Simulation summary

| Compound | Symmetry | Case | Theory | Result |
|---|---|---|---|---|
| Zr3Nb3Pt2 | R32 | - | r2SCAN | cell volume per atom 18.6 Å³ per atom |
| GaNiO3 | - | slab model of the (001) surface, thickness ≈ 9 Å, indexed as {0001} in the underlying hexagonal cell, Sc substituted for the outermost Ga | HSE06 | largest on-site spin moment 1.654 Bohr magnetons |